Calculated properties

compound	space group	system	theory	relative energy E_rel (reference: P3̄c1 ordering) [meV/atom]
trigonal Nb₂Mg₄O₉	P321	P321 ordered phase, 8% dissimilar pairs	MACE-MPA-0 (machine-learned potential)	119.7